tetragonal ZnCdSe2 in P-4m2, No. 115 by PET-OMAD-S (machine-learned potential) => speed of sound (shear waves, polycrystal) 1.956 km/s, θD from the mean sound velocity 223.0 K
tetragonal tantalum trialuminide (TaAl3) in P4/mmm, No. 123 by GGA-PBEsol => speed of sound (shear waves, polycrystal) 2.572 km/s, θD from the mean sound velocity 337.7 K
wurtzite boron nitride by GGA-PBE => speed of sound (shear waves, polycrystal) 10.54 km/s, θD from the mean sound velocity 1893 K; vs experiment: transverse speed of sound = 11450 m/s, or 11.45 km/s (wurtzite, orientational average, inelastic X-ray scattering), Debye temperature = 1400 K (wurtzite, 300 K)
MgCd3Te4 in Cm by PET-OMAD-S (machine-learned potential) => speed of sound (shear waves, polycrystal) 1.524 km/s, θD from the mean sound velocity 157.5 K